Computed values

beta-Si₃N₄, palladium atom occupying a silicon lattice site, charge -3, spin 1/2, about C1 symmetry, nucleus: Si with 4 N at 1.65 to 1.77 Å, 3.22 Å from the atom with the most spin by HSE06 (remark: the isotropic part lacks core polarization) → isotropic ²⁹Si hyperfine coupling a 7.50 MHz, axial ²⁹Si hyperfine coupling b (A∥ = a + 2b) -1.07 MHz
hydroxylated (0001) surface of hexagonal La₂O₃ with 10.0 OH groups per nm², reaction O-H* + O-Zr(C5H5)(NMe2)2* → (O)2Zr(C5H5)(NMe2)* + HNMe2 (later ligand exchange; following O-H* + ZrCp(NMe2)3 → O-Zr(C5H5)(NMe2)2* + HNMe2; the grafted Zr is bonded to one O and one OH of the surface), 1.20 nm² slab cell by r²SCAN+rVV10 (remark: other bonds change too) → Bader charge of the reacting O atom at the transition state -1.35 e, Bader charge of the reacting H atom at the transition state 0.53 e, Bader charge of the reacting Zr atom at the transition state 2.45 e, Bader charge of the reacting N atom at the transition state -1.21 e
wurtzite InN (space group P63mc), W on In's site, charge +3, no free-carrier scattering, 1e20 defects/cm³, averaged over directions by HSE06 (partly with r²SCAN force constants) + T-matrix and Boltzmann transport (remark: the same calculation in r2SCAN missed its lab check on dopants that give free carriers; the defect's scattering is probably a little low; from a small supercell, whose images affect the defect strongly) → lattice thermal conductivity at 300 K (free paths limited by boundaries to 20 nm) 8.74 W/(m K), lattice thermal conductivity at 300 K (free paths limited by boundaries to 100 nm) 17.1 W/(m K), lattice thermal conductivity at 300 K (free paths limited by boundaries to 1000 nm) 31.6 W/(m K)
RuHCl₃* + H* → RuCl₃* + H₂* on RuAl(110) (Al/Ru termination) by harmonic transition-state theory on rev-vdW-DF2 (remark: this method missed its lab check on barriers; the path's real top is probably higher; probably too high; only an estimate, as no saddle converged) → log10 of the forward rate constant in s⁻¹ (200 °C, per site at unit coverages) 4.0, log10 of the forward rate constant in s⁻¹ (300 °C, per site at unit coverages) 5.8, log10 of the forward rate constant in s⁻¹ (400 °C, per site at unit coverages) 7.1, log10 of the backward rate constant in s⁻¹ (300 °C, per site at unit coverages) 10.8
clean Ir(111), Nb atom (bonded to 5 Cl, and to 3 Ir of the surface) of intact adsorbed NbCl5, surface coverage 0.98 nm⁻² by r²SCAN on r²SCAN+rVV10 geometries → Bader charge of Nb (ground state) 2.00 e, Bader charge of Nb (with the core hole, counting its charge) 1.58 e, adsorbate's gain of Bader electrons with the core hole (which overstates the charge transfer) 1.20
a-InZnO (In:Zn = 1:5), O atom (bonded to 1 In and 3 Zn; 2.52 Å from the defect) at interstitial H (charge -1; as a hydroxyl; nearest metals Zn at 2.4 Å, Zn at 2.4 Å, In at 2.6 Å, Zn at 2.7 Å and In at 2.9 Å) by LAK on r²SCAN geometries (remark: such values missed their lab check; a learned potential made the glass; it may ionize in a larger cell; metals trap two of the electrons, and in HSE06 such forms are almost never as stable as charge +1) → quadrupole coupling C_Q of ¹⁷O 3.86 MHz
H at the coincidence interface of Cu(111) with two sheets of 2H-MoS2, 1.04 nm² of interface per solute atom, surface cell ratio 19:12, relative rotation 6.6°, residual MoS₂ strain -0.2% / -0.2% by rev-vdW-DF2 (remark: the same calculation in r2SCAN missed its lab check; an idealized interface, with no sites tried inside the MoS2; includes a transfer of charge that parted faces wouldn't have) → Rice-Wang change in the work of separation per solute atom (negative if embrittling) (solute on the MoS2 fracture surface) 1.25 eV
bimolecular gas-phase exchange MoH₃Cl + SiH₄ → MoH₄ + SiH₃Cl by CCSD(T)//ωB97X-D3(BJ) (remark: not checked against measurements; the saddle lies below the separated products; its basis overbinds saddles with such heavy atoms, so the barrier is probably too low) → activation enthalpy at 298 K (from separated reactants, triplet path) 60.0 kJ/mol
a-In–Ga–Zn–O with cation ratio In:Ga:Zn = 1:1:2, O atom (bonded to 1 Ga and 2 Zn; 3.44 Å from the defect) at an O vacancy with one H 3.1 Å away (charge -1; as H on metal; the missing O was bonded to 2 Ga and 1 Zn; the metals nearest to the vacant site are In at 1.8 Å, Zn at 2.1 Å, Ga at 2.7 Å, In at 3.0 Å and Ga at 3.1 Å) by HSE06 on r²SCAN geometries (remark: such values missed their lab check; a learned potential made the glass; it may ionize in a larger cell; metals trap two of the electrons, and in HSE06 such forms are almost never as stable as charge +1) → quadrupole coupling C_Q of ¹⁷O 5.67 MHz
interstitial H near the interface of Si3N4 on Si(111), 2.4 Å into the Si from interface 1, bonded to 1 Si at charge +1, bonded to 1 Si at charge -1 by HSE06 (remark: one site in one model; this method missed its lab check) → isotropic Si-29 hyperfine coupling of the atom with the most spin (charge state 0) -173.0 MHz
sapphire (Al₂O₃), complex formed by a magnesium atom occupying an aluminum lattice site and a carbon atom occupying an oxygen lattice site, net charge +1 e by r²SCAN (remark: such values missed their lab check) → initial-state O 1s binding-energy shift from the perfect crystal (one atom 3.0 Å from the defect's centre) 0.57 eV, initial-state O 1s binding-energy shift from the perfect crystal (one atom 3.1 Å from the defect's centre) -0.03 eV, initial-state O 1s binding-energy shift from the perfect crystal (one atom 3.3 Å from the defect's centre) 0.50 eV, initial-state O 1s binding-energy shift from the perfect crystal (one atom 3.4 Å from the defect's centre) 0.17 eV, initial-state O 1s binding-energy shift from the perfect crystal (one atom 4.7 Å from the defect's centre) 0.68 eV, initial-state O 1s binding-energy shift from the perfect crystal (one atom 4.8 Å from the defect's centre) 0.73 eV
gas-phase protolysis TaH3Cp2 + CH3OH → TaH2(CH3O)Cp2 + H2 by r²SCAN-D4//ωB97X-D3(BJ) (remark: the same calculation in ωB97M-V missed its lab check on activation energies) → activation enthalpy at 298 K (from separated reactants, singlet path) 106.6 kJ/mol
zincblende BN, complex formed by a carbon atom occupying a nitrogen lattice site and a beryllium atom occupying a boron lattice site, energetically preferred configuration in each charge state by r²SCAN (remark: the pair may not be bound; not checked against measurements) → transition level above valence band (-1/-2) 2.72 eV, pressure coefficient of the transition level's height above the valence band (-1/-2) 4 meV/GPa, pressure coefficient of the transition level's depth below the conduction band (-1/-2) -1 meV/GPa
gaseous Mg(iPr)2, name: diisopropylmagnesium by binary-encounter-Bethe (BEB) theory on G0W0 levels//ωB97X-D3(BJ) (remark: not checked against measurements) → electron-impact ionization rate coefficient (Maxwellian electrons, kT = 2 eV) 9.9e-16 m³/s, electron-impact ionization rate coefficient (Maxwellian electrons, kT = 3 eV) 6.5e-15 m³/s, electron-impact ionization rate coefficient (Maxwellian electrons, kT = 5 eV) 3.6e-14 m³/s, electron-impact ionization rate coefficient (Maxwellian electrons, kT = 10 eV) 1.7e-13 m³/s
Ni at the coincidence boundary between Cu (001) and TiN (001), 0.83 nm² of interface per solute atom, surface cell ratio 13:9, relative rotation 33.7°, residual TiN strain 1.5% / 1.5% by RPBE (remark: not checked against measurements; an idealized interface, with no sites tried inside the TiN) → segregation energy from a substitutional site in bulk Cu (negative if bound) (most stable site) -0.34 eV
bare Ru(0001), band of the skeletal bend at CH bonded to two C and Ru (mixed with the skeletal bend at Ru bonded to five C and three Ru; bend of CH bonded to two C and Ru; the highest in wavenumber of 3 such; 2 modes per cell) at the reacting site after the step RuCp2 → Ru(C5H5)* + C5H5*, 1.0 nm² cell by r²SCAN+rVV10 (remark: such values missed their lab check in r2SCAN+rVV10; the product may have lower forms) → harmonic wavenumber (intensity-weighted mean) 831 cm-1
antipolar orthorhombic (Pbca) HfO2 with Sc on 6.25% of the cation sites and compensating vacancies on 1.56% of the O sites, clamped to the polar phase's (001) plane at +3% biaxial strain, in its own lowest orientation, one quasi-random Hf30Sc2O63 cell by r²SCAN+rVV10 → mean Bader charge of Sc 2.12 e, mean Bader charge of Hf 2.73 e, mean Bader charge of O -1.37 e
clean Mo(110), one impact of a neutral 25 eV Ar atom, normal incidence, aimed 0.1 Å from the topmost Mo atom, impact parameters 0.10 Å to top-layer Mo and 1.47 Å to Mo lying 2.1 Å below the top, slab temperature 0 K by r²SCAN molecular dynamics (remark: one trajectory, not a mean) → kinetic energy of the reflected Ar 6.56 eV, share of its energy that the reflected Ar keeps 26.2 %, exit angle of the reflected Ar (from the normal) 11 degrees, scattering angle of the reflected Ar (from its incident direction) 169 degrees
sphalerite (ZnS), tantalum atom occupying a zinc lattice site by r²SCAN with HSE06 band edges → highest stable charge 3 e, lowest stable charge 0.00 e
amorphous In-Ga oxide (In:Ga = 1:2), Ga atom (bonded to 4 O; 3.85 Å from the defect) at an O vacancy (charge +2; the missing O was bonded to 3 In and 1 Ga; nearest metals Ga at 2.3 Å, In at 2.3 Å, In at 2.4 Å, In at 2.7 Å and Ga at 2.9 Å) by r²SCAN (remark: such values missed their lab check; a learned potential made the glass) → quadrupole coupling C_Q of ⁷¹Ga -26.4 MHz, field-gradient asymmetry η 0.43
monoclinic ZrO₂ (space group No. 14), zinc atom occupying a zirconium lattice site, net magnetization 1 μB (q = -1), 0 μB (q = -2) by r²SCAN (remark: one charge is never the lowest (negative U); such barriers missed their lab check, and real ones can be far lower) → classical capture barrier from the configuration-coordinate curves (electron capture at charge -1) 1.10 eV
a-GaZnO (Ga:Zn = 1:2), Zn atom (bonded to 3 O and 1 H; to 4 O without the defect; 1.66 Å from the defect) at interstitial H (charge -1; as H on metal; nearest metals Zn at 1.6 Å, Zn at 1.7 Å, Zn at 2.3 Å, Zn at 2.5 Å and Ga at 2.9 Å) by r²SCAN (remark: such values missed their lab check; a learned potential made the glass; usually not the lowest form at this charge) → quadrupole coupling C_Q of ⁶⁷Zn -30.4 MHz, field-gradient asymmetry η 0.51
(Sc, Mo)-codoped t-HfO₂ (P42/nmc) with dopants on 12.5% and 6.25% of cation sites, respectively, fully relaxed, single Hf₂₆Sc₄Mo₂O₆₄ SQS by PBEsol (remark: the same calculation in r2SCAN+rVV10 missed its lab check; the tetragonal cell is distorted, and is tetragonal only on average) → mean static permittivity (at fixed strain) 33.0, lowest principal static permittivity (at fixed strain) 23.4, middle principal static permittivity (at fixed strain) 34.4, highest principal static permittivity (at fixed strain) 41.1
otherwise clean Si(001)-(2×1) with rebonded SB step edges, reaction PH2* → PH* + H* (decomposition of an adsorbed fragment; the group's H moves to a surface Si atom that is three or more bonds from its site, and its P atom bonds to a surface Si atom that is bonded to its site) at two neighbouring rebonded atoms at a step's foot (Si-PH2 and Si-H), 4.73 nm² slab cell by HSE06-D3(BJ)//r²SCAN+rVV10 (remark: not checked against measurements; a bare dimer is flat rather than buckled in some state; the steps were kept buckled, though a level form with spins is lower in some methods) → reaction energy -0.65 eV